Computed values

crystal	symmetry	system	theory	remark	result
actinium platinum iodide (AcPtI)	-	V_{Ac}⁰ in a sheet, supercell size: 24 atoms	HSE	doubtful	net μ_spin per cell 0.000 Bohr magnetons; highest spin magnetic moment among all atomic sites 0.000 Bohr magnetons
intermetallic CaYPt4Sn2	P-6m2	Au_{Pt} (next to 3 Ca, 4 Pt, 3 Sn and 1 Y), substituted fraction x = 1/16	GGA-PBEsol	-	substitutional energy 0.3 eV
sodium lithium cobalt fluoride (NaLi2CoF6)	R3	-	PBEsol+U	-	highest spin magnetic moment among all atomic sites 3.220 Bohr magnetons
LiYMo3O8	P3m1	neutral O vacancy (next to 1 Li), 26-atom cell, from the pure elements	GGA-PBEsol	-	energy of formation 5.6 eV
Hf2TaSe3Te3	P3m1	neutral Se-on-Te antisite (site 3 of 3), 36-atom cell, from the pure elements	HSE06+D3(BJ)	doubtful: it includes the strain energy of another functional's geometry	energy of formation -0.8 eV
Pd	Fm-3m	Ag_{Pd}, substituted fraction x = 1/27	r²SCAN	-	substitutional energy -0.1 eV
ordered CuCNSe0.75S0.25	R3m	-	DFT-LDA	doubtful: it includes the strain energy of another functional's geometry	energy of mixing ΔE_mix (reference states: CuCNS and CuCNSe, both in space group R3m) 1.274 meV atom⁻¹
cobalt platinum silicide (Co2PtSi2)	P4/mbm	(100) face, 9.9 Å thick layer	r²SCAN	-	work function 4.9 eV
barium vanadium nitride (Ba2VN3)	Cmcm	P_{N} (6-fold site), substituted fraction x = 1/18	GGA-PBEsol	-	substitutional energy 1.0 eV
La3SnO2	I4/mmm	neutral C interstitial, 30-atom cell	optPBE-vdW	-	electronic density of states near the Fermi level (within about 0.4 eV) 0.370 states/eV per atom
intermetallic HfPdCuGa	F-43m	(110) face, 4.4 Å thick layer	r2SCAN+SOC	-	calculated Eg 0.0 eV
ordered Ge0.75Si0.25	P3m1	As_{Si} (site 1 of 4), substituted fraction x = 1/12	GGA-PBEsol	-	substitutional energy 0.4 eV
intermetallic CaMgY2	P4/mmm	-	HSE	doubtful: it includes the strain energy of another functional's geometry	ΔHf 0.0 eV atom⁻¹
titanium telluride (TiTe2)	P6_3mc	-	PBEsol+DMFT	-	max. long-lived d moment (PM state) 0.117 Bohr magnetons; maximum short-time (τ = 0) d-shell moment 1.543 Bohr magnetons; ratio of the quasiparticle effective mass to the band mass 1.151
gold silver germanide (Au5Ag4Ge)	P4/mmm	(101) face, 8.6 Å thick layer	r²SCAN	-	E_surf 1.0 J m-2
Sc2CoGa	P4/mmm	neutral Ga vacancy, 32-atom cell, from the pure elements	r2SCAN+rVV10	doubtful: it includes the strain energy of another functional's geometry	energy of formation 2.0 eV